BiAl3O6 (space group R3); PBE0@PBE; calculated bandgap 4.58 eV